RPBE + dilute-defect thermodynamics gives a vacant Al site (Va$_{Al}$) in Al$_2$Sc intermetallic (Fd$\bar{3}$m, cubic) (remark: not checked against measurements) a low-temperature effective formation energy at exact stoichiometry of 1.39 eV.
RPBE + dilute-defect thermodynamics predicts that interstitial Al in Os2Al3 (I4/mmm) (remark: not checked against measurements; a host atom left its site as it relaxed) has a low-temperature effective formation energy at exact stoichiometry of 4.91 eV.
PBEsol + dilute-defect thermodynamics gives interstitial Co in CoSi2 (Fm-3m) (remark: not checked against measurements) a low-temperature effective formation energy at exact stoichiometry of 0.51 eV.
RPBE + dilute-defect thermodynamics gives a vacant Ni site (Va$_{Ni}$) in Ni$_5$Al$_3$ intermetallic (Cmmm, orthorhombic) (the 4e Ni site, with the a axis shorter than b) (remark: not checked against measurements) a low-temperature effective formation energy at exact stoichiometry of 1.09 eV.
r²SCAN + dilute-defect thermodynamics predicts that a vacant Al site (Va$_{Al}$) in Al$_6$Re intermetallic (Cmcm, orthorhombic) (the 8g Al site) (remark: not checked against measurements) has a low-temperature effective formation energy at exact stoichiometry of 2.27 eV.
PBEsol + dilute-defect thermodynamics predicts that a vacant Al site (Va$_{Al}$) in niobium trialuminide (I4/mmm, tetragonal) (the 4d Al site, D022 structure) (remark: not checked against measurements) has a low-temperature effective formation energy at exact stoichiometry of 2.27 eV.
PBEsol + dilute-defect thermodynamics gives V vacancy in Al3V (I4/mmm) (D022 structure) (remark: not checked against measurements) a low-temperature effective formation energy at exact stoichiometry of 1.29 eV.
r²SCAN + dilute-defect thermodynamics gives interstitial Zr (Zr$_{i}$) in Zr$_4$Al$_3$ intermetallic (P6/mmm, hexagonal) (having pushed one Al off its site) (remark: not checked against measurements) a low-temperature effective formation energy at exact stoichiometry of 5.03 eV.
r²SCAN + dilute-defect thermodynamics predicts that Lu on Al's site in Al2Lu (Fd-3m) (remark: not checked against measurements) has a low-temperature effective formation energy at exact stoichiometry of 1.76 eV.
r²SCAN + dilute-defect thermodynamics gives Si vacancy in VSi2 (P6222) (remark: not checked against measurements) a low-temperature effective formation energy at exact stoichiometry of 2.21 eV.
RPBE + dilute-defect thermodynamics predicts that interstitial Cu (Cu$_{i}$) in CuAl intermetallic (C2/m, monoclinic) (cell with β = 125°) (remark: not checked against measurements) has a low-temperature effective formation energy at exact stoichiometry of 0.45 eV.
PBEsol + dilute-defect thermodynamics gives Si on the Ni site (Si$_{Ni}$) in trinickel silicide (Pm$\bar{3}$m, cubic) (remark: not checked against measurements) a low-temperature effective formation energy at exact stoichiometry of 1.21 eV.
r²SCAN + dilute-defect thermodynamics gives interstitial Zr in Al3Zr (I4/mmm) (D023 structure) (remark: not checked against measurements) a low-temperature effective formation energy at exact stoichiometry of 3.66 eV.
RPBE + dilute-defect thermodynamics gives Y on the Al site (Y$_{Al}$) in Al$_2$Y intermetallic (Fd$\bar{3}$m, cubic) (remark: not checked against measurements) a low-temperature effective formation energy at exact stoichiometry of 1.86 eV.
RPBE + dilute-defect thermodynamics predicts that interstitial Zr (Zr$_{i}$) in ZrAl intermetallic (Cmcm, orthorhombic) (having pushed one Al off its site) (remark: not checked against measurements; may depend on the cell's size) has a low-temperature effective formation energy at exact stoichiometry of 3.36 eV.
RPBE + dilute-defect thermodynamics predicts that interstitial Al (Al$_{i}$) in Al$_3$Hf intermetallic (I4/mmm, tetragonal) (D022 structure) (remark: not checked against measurements; a host atom left its site as it relaxed) has a low-temperature effective formation energy at exact stoichiometry of 0.98 eV.
r²SCAN + dilute-defect thermodynamics predicts that interstitial Mo in Mo3Al (Pm-3n) (remark: not checked against measurements; may not be converged with the cell's size) has a low-temperature effective formation energy at exact stoichiometry of 7.87 eV.
PBEsol + dilute-defect thermodynamics gives a vacant Si site (Va$_{Si}$) in dipalladium silicide (P$\bar{6}$2m, hexagonal) (the 1b Si site) (remark: not checked against measurements; the crystal distorts easily, so it may depend on the cell) a low-temperature effective formation energy at exact stoichiometry of 1.83 eV.
PBEsol + dilute-defect thermodynamics gives a vacant Si site (Va$_{Si}$) in pentamolybdenum trisilicide (I4/mcm, tetragonal) (the 8h Si site) (remark: not checked against measurements) a low-temperature effective formation energy at exact stoichiometry of 2.30 eV.
r²SCAN + dilute-defect thermodynamics predicts that a vacant Ti site (Va$_{Ti}$) in titanium disilicide (Fddd, orthorhombic) (with a the shortest axis and c the longest) (remark: not checked against measurements) has a low-temperature effective formation energy at exact stoichiometry of 2.50 eV.
RPBE + dilute-defect thermodynamics gives Hf on the Si site (Hf$_{Si}$) in dihafnium silicide (I4/mcm, tetragonal) (remark: not checked against measurements) a low-temperature effective formation energy at exact stoichiometry of 3.64 eV.
r²SCAN + dilute-defect thermodynamics gives interstitial Al (Al$_{i}$) in HfAl intermetallic (Cmcm, orthorhombic) (remark: not checked against measurements) a low-temperature effective formation energy at exact stoichiometry of 3.32 eV.
PBEsol + dilute-defect thermodynamics predicts that Si on Hf's site in HfSi2 (Cmcm) (remark: not checked against measurements) has a low-temperature effective formation energy at exact stoichiometry of 1.68 eV.
r²SCAN + dilute-defect thermodynamics predicts that Si vacancy in NiSi (Pnma) (remark: not checked against measurements) has a low-temperature effective formation energy at exact stoichiometry of 1.38 eV.